Simulation summary

When the etch step F2(g) → F (on a further Si and a further Si) + F (on a further Si), with the surface's Si-Si parted (the first reaction of F2 near the Si-Si back bond of (*Si)SiF3; once the site has reacted with 2 F2; Ge in place of one of the site's Si neighbours) on Si(100)-(2×1), with one F on each dimer atom (1.18 nm² cell) is calculated with RPBE//r2SCAN+rVV10 (remark: r2SCAN+rVV10 missed its lab check on barriers; a ligand bridges two atoms, which the equation doesn't show; another bond may react more easily; the saddle may be that of another motion), the reverse activation barrier, E_a,rev is 5.03 eV.
We ran RPBE//r2SCAN+rVV10 on the reaction O-Hf(NEt2)3* → O-Hf(NEt2)(NEtCHMe)* + HNEt2 (hydrogen transfer between ligands; following O-H* + Hf(NEt2)4 → O-Hf(NEt2)3* + HNEt2; the grafted Hf is bonded to one O and one OH of the surface) on SiO2(101) surface (α-cristobalite) bearing 4.9 OH/nm² as single silanols (1.63 nm² cell) (remark: not checked against measurements; other bonds change too) and found that its E_a,rev (from adsorbed products) is 0.64 eV and its overall activation energy, largest rise from any state to a later one, with desorption included is 1.51 eV.